First-principles data

With transition-state theory with Eckart tunneling on ωB97M-V//ωB97X-D3(BJ), we obtain for the gas-phase protolysis MoCl4 + HN(CH3)2 → Mo(N(CH3)2)Cl3 + HCl (remark: this method missed its lab check on rates) a log10 of the rate constant in cm³ molecule⁻¹ s⁻¹ (100 °C, high-pressure limit) of -18.4, a log10 of the rate constant in cm³ molecule⁻¹ s⁻¹ (200 °C, high-pressure limit) of -17.4, a log10 of the rate constant in cm³ molecule⁻¹ s⁻¹ (300 °C, high-pressure limit) of -16.8 and a log10 of the rate constant in cm³ molecule⁻¹ s⁻¹ (400 °C, high-pressure limit) of -16.2.

With rev-vdW-DF2 on r2SCAN+rVV10 geometries, we obtain for the reaction Si-O + H2O → Si-OH + H-O of one molecule with one Si-O bond in amorphous Hf2Si2O5N2 (lowest found in a search over such bonds) (remark: barely checked against measurements; a learned potential made the glass; probably about 0.2 eV too low, to judge by coupled cluster on molecules; the search is unsure in glasses with a metal; the attacked bond doesn't fully break) a transition-state energy (relative to the free gas and the empty glass) of -0.08 eV.

Calculations on SiHI₃ adsorbed on C49 TiSi₂(021) with Si termination (a < c < b setting) with r2SCAN+rVV10//rev-vdW-DF2 (remark: the same calculation in rev-vdW-DF2 missed its lab check) yield an adsorption energy (negative if bound) of -0.56 eV and a formation energy (against HI(g), SiH4(g) and H2(g)) of -2.66 eV.

Calculations on the reaction SiH2Cl2(g) → SiH2Cl* + Cl* (dissociative adsorption) at the two atoms of one dimer (bare Ge and bare Ge) on otherwise H-terminated Si(001)-(2×1) (cell cross-section 2.36 nm² parallel to the surface) with HSE06-D3(BJ)//r2SCAN+rVV10 (remark: not checked against measurements) yield an adsorption energy before reaction (negative if bound) of -0.53 eV and a reaction energy (from the separated reactants to the product) of -1.87 eV.

With r2SCAN, we obtain for the iridium interstitial (Irᵢ) in α-aluminium oxide (net spin moment: 0 μB for charge +3, 1 μB for charge +2, metastable defect configuration for charge +2) (remark: the same atoms are lower as another defect; this method missed its lab check) a transition level above valence band (+3/+2) of 3.80 eV and a transition level below conduction band (+3/+2) of 3.35 eV.

With r2SCAN, we obtain for an O atom (bonded to 2 Ga and 1 Zn; 3.31 Å from the defect) at interstitial H (charge -1; as a hydroxyl; nearest metals Ga at 2.3 Å, Zn at 2.5 Å, Ga at 2.8 Å, Zn at 2.8 Å and Ga at 2.9 Å) in amorphous In-Ga-Zn oxide (In:Ga:Zn = 1:3:2) (remark: not checked against measurements; a learned potential made the glass; metals trap two of the electrons, and in HSE06 such forms are almost never as stable as charge +1; without the cell's charged background, about 0.2 eV higher per unit of positive charge; with the core hole its sign may differ) an initial-state O 1s binding-energy shift (relative to its element's mean in the defect-free film) of 0.00 eV and an initial-state O 1s binding-energy shift (relative to the same atom without the defect) of -0.36 eV.

Calculations on a C atom (in C2H5N; bonded to 3 H and N) of the adsorbed product of the step NMe2* → MeN=CH2* + H* (earlier: NMe2 is adsorbed alone) on bare (0001)-oriented ruthenium surface (θ = 0.99 nm⁻²) with r2SCAN on r2SCAN+rVV10 geometries (remark: the product may have lower forms) yield a Bader charge of C (ground state) of 0.29 e, a Bader charge of C (with the core hole, counting its charge) of -0.75 e and an adsorbate's gain of Bader electrons with the core hole (which overstates the charge transfer) of 0.58.

With rev-vdW-DF2, we obtain for Al(CH3CH(CH2)CH3)3 adsorbed on Al/Ni-terminated NiAl(110) precovered with 1.8 (Cp) per nm² (1.64 nm² cell) (remark: this method missed its lab check on clean surfaces; an adsorbed state may be short-lived) an adsorption energy (negative if bound) of -1.06 eV.

Calculations on the etch step (*O)2SiCl2 + Cl2(g) → (*O)SiCl3 + *OCl (Cl2 breaking the Si-O back bond) on α-quartz SiO2(0001) with 9.7 geminal silanols per nm² (1.44 nm² cell) with HSE06-D3(BJ)//r2SCAN+rVV10 with a ωB97M-V cluster correction (remark: not checked against measurements) yield an adsorption energy before reaction (negative if bound) of -0.26 eV and a reaction energy (from the separated reactants to the product) of 2.33 eV.

With HSE06 ΔSCF on r2SCAN geometries, we obtain for a Ga atom (with a share of the trapped electrons; neighbours O at 1.86, 1.88 and 1.88 Å; nearest metal In at 2.70 Å; 3.15 Å from the defect) at interstitial H (charge -1; as a hydroxyl; nearest metals In at 2.4 Å, In at 2.5 Å, Zn at 2.6 Å, Zn at 2.8 Å and Ga at 3.1 Å) in amorphous InGaZnO₄ with a low mass density of 5.24 g cm⁻³ (remark: not checked against measurements; a learned potential made the glass; metals trap two of the electrons, and in HSE06 such forms are almost never as stable as charge +1; includes a lasting rearrangement of the glass; without the cell's charged background, about 0.2 eV higher per unit of positive charge) a core-level Ga 2p binding-energy shift (relative to its element's mean in the defect-free film) of -0.77 eV.

Calculations on wurtzite Al0.83Sc0.17N with Lu on 4.17% of the cation sites (stress-free, one quasi-random Al38Sc8Lu2N48 cell, uniform polarization reversal through the layered hexagonal structure) with HSE06 on r2SCAN+rVV10 geometries yield a calculated band gap (at the transition state) of 3.4 eV.

Calculations on the (112̄0)-oriented 180° domain wall in InN with the wurtzite structure (armchair IDB, ε11 = ε22 = -4% (3 = polar axis)) with HSE06 on r2SCAN+rVV10 geometries (remark: not checked against measurements) yield a wall energy of 289.5 mJ/m² and a barrier for the whole wall to move one step of 321.8 mJ/m².

With r2SCAN molecular dynamics, we obtain for a recoiling Ge atom in Ge [Fd-3m] (bonded to 4 Ge, 144-atom cell at 0 K, kicked along [-1 -0.48 0.9], 16° from pointing at a bonded neighbour, on a line that passes 0.7 Å from the Ge atom 2.4 Å ahead) a greatest kinetic energy of any other atom (after a recoil of 6.91 eV) of 3.8 eV, a greatest kinetic energy of any other atom (after a recoil of 8.29 eV) of 4.6 eV, a greatest kinetic energy of any other atom (after a recoil of 9.95 eV) of 5.7 eV, a greatest kinetic energy of any other atom (after a recoil of 11.9 eV) of 6.9 eV, a greatest kinetic energy of any other atom (after a recoil of 13.1 eV) of 7.7 eV and a greatest kinetic energy of any other atom (after a recoil of 14.3 eV) of 8.5 eV.

With RPBE//rev-vdW-DF2, we obtain for atomic Br adsorbed on Mo(110) precovered with 14.3 Si per nm² (1.12 nm² cell) (remark: the same calculation in rev-vdW-DF2 missed its lab check on clean surfaces) an adsorption energy (negative if bound) of -2.27 eV and a change in adsorption energy from the clean surface (positive if weaker) of 1.18 eV.

With scalar-relativistic r2SCAN, we obtain for the isolated neutral K–Lu diatomic system (most stable electronic state found, plus sign indicates excess positive charge on the Lu side) a dipole moment (1.3 Å apart) of 0.06 D, a dipole moment (1.4 Å apart) of -0.17 D, a dipole moment (1.5 Å apart) of -1.42 D, a dipole moment (1.6 Å apart) of -2.07 D, a dipole moment (1.8 Å apart) of -3.44 D and a dipole moment (2 Å apart) of -3.62 D.

With HSE06 on r2SCAN geometries, we obtain for an O atom (bonded to 3 In and 1 Ga; 2.58 Å from the defect) (the lower in coupling of 2 such) at an O vacancy holding one H (charge +1; as H on metal; the missing O was bonded to 2 In and 2 Ga; nearest metals Ga at 2.1 Å, In at 2.2 Å, In at 2.2 Å, Ga at 2.4 Å and In at 3.5 Å) in amorphous In-Ga-Zn oxide (In:Ga:Zn = 3:2:1) (remark: such values missed their lab check; a learned potential made the glass) a quadrupole coupling C_Q of ¹⁷O of -3.22 MHz.

Calculations on the reaction [C2H3O2]* + MoO2Br2 → Br* + [C2H3O2]MoO2Br at a full inhibitor layer of acetic acid (bound by AcOH + NH2* → C2H3O2* + NH3; 4.3 per nm²), less one molecule per cell, on amorphous Si₃N₄ surface with 4.3 NH₂ nm⁻² and 4.3 NH nm⁻² (1.16 nm² slab cell, gas phase at 10 Pa) with transition-state theory on rev-vdW-DF2//r2SCAN+rVV10 (remark: not checked against measurements; from a constrained structure, not a true saddle; its edge-sharing tetrahedra may be unusually reactive; one patch of a glass that a learned potential made; the slab has a lower form; with estimated vibrations) yield a log10 of the rate constant of the reaction from the adsorbed state in s⁻¹ (400 °C) of -1.8.

Calculations on the gas-phase dissociative ionization e⁻ + AlClI → AlCl⁺ + I + 2 e⁻ with PBE0-D3(BJ)//ωB97X-D3(BJ) (remark: not checked against measurements) yield a thermochemical threshold energy at 0 K of 10.89 eV.

Calculations on the gas-phase reaction e + SnH₂(CF₃) → SnH(CF₃) + H⁺ + 2e with ωB97M-V//ωB97X-D3(BJ) (remark: not checked against measurements) yield a thermochemical threshold energy at 0 K of 15.35 eV.

Calculations on the gas-phase reaction AlH2(OiPr) → AlH2(OH) + propene with CCSD(T)//PBE0-D3(BJ) (remark: not checked against measurements) yield a reaction enthalpy at 298 K of 53.1 kJ/mol.

Calculations on the reaction Ir(CH2CHCH2)* → Ir(CH2CCH2)* + H* on Ir(111) with optB88-vdW//rev-vdW-DF2 (remark: this method puts whole depositions too far uphill) yield a reaction energy (each species adsorbed separately) of 0.42 eV.

Calculations on an O atom (bonded to H and C, and to Hf of the surface) of intact adsorbed CF3COOH on OH-terminated amorphous HfO₂ (6.7 OH nm⁻²) (θ = 0.84 nm⁻²) with r2SCAN+rVV10 (remark: one small patch, and a learned potential made the glass; at best metastable, as a reacted form is lower; a bond of the surface opens) yield a bond length O-H of 0.97 Å, a bond length O-C of 1.53 Å, a bond length O-Hf (to the surface) of 2.32 Å and a height above the adsorbate-free surface's top heavy atom of -1.1 Å.

Calculations on the gas-phase reaction Rh(EtCp)(CO)2 → Rh(EtCp)(CO) + CO with a collision-limit estimate on PBE0-D3(BJ) with Lindemann falloff (remark: not checked against measurements; a ground state's spin is unsure) yield a log10 of an upper bound on the rate constant in s⁻¹ (300 °C, in 100 Pa of N2) of -3.3.

With ωB97M-V//ωB97X-D3(BJ), we obtain for Br atom elimination from TeBr(NH₂) upon gas-phase electron capture to leave the Te(NH₂)⁻ anion (remark: not checked against measurements) a thermochemical threshold energy at 0 K of 0.64 eV.